Computed values

GaNi₂Ba (R3̄m, no. 166) was studied in PBEsol+DMFT, where its largest lasting moment of a d shell in the paramagnet equals 0.055 μB, its largest instantaneous moment of a d shell equals 0.958 μB and its mass enhancement of the quasiparticles equals 1.278. Within PBEsol+DMFT, Cu₂CaO₃ (Pmmn, no. 59) is found to have a largest lasting moment of a d shell in the paramagnet of 0.819 μB and a largest instantaneous moment of a d shell of 0.929 μB. Within PBEsol+DMFT, Pb₄Rh₃Co₃Ba₂ (P6/mmm, no. 191) (1/1 superlattice) is found to have a largest lasting moment of a d shell in the paramagnet of 0.650 μB, a largest instantaneous moment of a d shell of 1.442 μB and a mass enhancement of the quasiparticles of 2.214. Within PBEsol+DMFT, GaHgNi (P4₂/mmc, no. 131) is found to have a largest lasting moment of a d shell in the paramagnet of 0.049 μB, a largest instantaneous moment of a d shell of 0.955 μB and a mass enhancement of the quasiparticles of 1.189. Ga₂CoIr₂FeMn₂ (P4̄m2, no. 115) was studied in PBEsol+DMFT, where its largest lasting moment of a d shell in the paramagnet equals 3.422 μB and its largest instantaneous moment of a d shell equals 3.618 μB. SnNi₂Gd₂Ge (P6̄m2, no. 187) (1/1 superlattice) was studied in PBEsol+DMFT, where its largest lasting moment of a d shell in the paramagnet equals 0.083 μB, its largest instantaneous moment of a d shell equals 1.028 μB and its mass enhancement of the quasiparticles equals 1.250. Mn₄NbTaHf₂ (P4/mmm, no. 123) (1/1 superlattice) was studied in PBEsol+DMFT, where its largest lasting moment of a d shell in the paramagnet equals 0.352 μB, its largest instantaneous moment of a d shell equals 1.900 μB and its mass enhancement of the quasiparticles equals 1.370. LiBaCaCuO4 (Pmmm) (1 + 1 superlattice) was studied in PBEsol+DMFT, where its largest lasting moment of a d shell in the paramagnet equals 0.000 μB and its largest instantaneous moment of a d shell equals 0.802 μB. IrNbSi (F4̄3m, no. 216) was studied in PBEsol+DMFT, where its largest lasting moment of a d shell in the paramagnet equals 0.047 μB and its largest instantaneous moment of a d shell equals 1.682 μB. Within PBEsol+DMFT, BaRh3Pb2 (P6/mmm) is found to have a largest lasting moment of a d shell in the paramagnet of 0.066 μB, a largest instantaneous moment of a d shell of 1.113 μB and a mass enhancement of the quasiparticles of 1.125. Within PBEsol+DMFT, Co₄Ir₂MoNb (Pm, no. 6) (1/1 superlattice) is found to have a largest lasting moment of a d shell in the paramagnet of 0.333 μB, a largest instantaneous moment of a d shell of 1.772 μB and a mass enhancement of the quasiparticles of 1.496. Mn₂WCrTi₂ (P4mm, no. 99) (1/1 superlattice) was studied in PBEsol+DMFT, where its largest lasting moment of a d shell in the paramagnet equals 0.178 μB, its largest instantaneous moment of a d shell equals 2.045 μB and its mass enhancement of the quasiparticles equals 1.218. Within PBEsol+DMFT, BaSrFeRuO6 (R-3m) (2 + 2 superlattice) is found to have a largest lasting moment of a d shell in the paramagnet of 4.628 μB and a largest instantaneous moment of a d shell of 4.665 μB. L21 GaFeCo₂ was studied in PBEsol+DMFT, where its largest lasting moment of a d shell in the paramagnet equals 2.579 μB and its largest instantaneous moment of a d shell equals 2.785 μB. Zn₆CuGaTi₄ (P2/c, no. 13) (2/2 superlattice) was studied in PBEsol+DMFT, where its largest lasting moment of a d shell in the paramagnet equals 0.760 μB, its largest instantaneous moment of a d shell equals 1.841 μB and its mass enhancement of the quasiparticles equals 1.586. Ni₄Fe (I4/m, no. 87) was studied in PBEsol+DMFT, where its largest lasting moment of a d shell in the paramagnet equals 2.387 μB and its largest instantaneous moment of a d shell equals 2.664 μB. Pd₃Ni₃V₂ (Pmmm, no. 47) (1/1 superlattice) was studied in PBEsol+DMFT, where its largest lasting moment of a d shell in the paramagnet equals 0.958 μB, its largest instantaneous moment of a d shell equals 2.176 μB and its mass enhancement of the quasiparticles equals 1.700. Within PBEsol+DMFT, Ni₂CoMn (P4/mmm, no. 123) is found to have a largest lasting moment of a d shell in the paramagnet of 2.968 μB and a largest instantaneous moment of a d shell of 3.287 μB. RhIr₂Co₂ (P4/m, no. 83) (1/1 superlattice) was studied in PBEsol+DMFT, where its largest lasting moment of a d shell in the paramagnet equals 0.637 μB, its largest instantaneous moment of a d shell equals 1.623 μB and its mass enhancement of the quasiparticles equals 1.650. RuGe (Pm-3m) was studied in PBEsol+DMFT, where its largest lasting moment of a d shell in the paramagnet equals 0.000 μB, its largest instantaneous moment of a d shell equals 1.444 μB and its mass enhancement of the quasiparticles equals 1.089. Within PBEsol+DMFT, Ti2AlInN (P2/m) (1 + 1 superlattice) is found to have a largest lasting moment of a d shell in the paramagnet of 0.098 μB, a largest instantaneous moment of a d shell of 1.559 μB and a mass enhancement of the quasiparticles of 1.161. SnV₂Sb (Pmma, no. 51) (2/2 superlattice) was studied in PBEsol+DMFT, where its largest lasting moment of a d shell in the paramagnet equals 0.351 μB, its largest instantaneous moment of a d shell equals 1.940 μB and its mass enhancement of the quasiparticles equals 1.387. Within PBEsol+DMFT, Ni₂SrBaS₆ (P3̄m1, no. 164) (2/2 superlattice) is found to have a largest lasting moment of a d shell in the paramagnet of 0.048 μB and a largest instantaneous moment of a d shell of 1.102 μB. HfCoPdIn (P4/nmm) was studied in PBEsol+DMFT, where its largest lasting moment of a d shell in the paramagnet equals 0.520 μB, its largest instantaneous moment of a d shell equals 1.459 μB and its mass enhancement of the quasiparticles equals 1.720.